DFT (r2SCAN) run on tetragonal IrRhSrSi2 (space group I-4m2, No. 119) finished: formation energy = -0.98 eV/atom
DFT (r2SCAN) run on monoclinic Sn3Zr4Hf2C3 (space group C2/c, No. 15) finished: formation energy = -0.86 eV/atom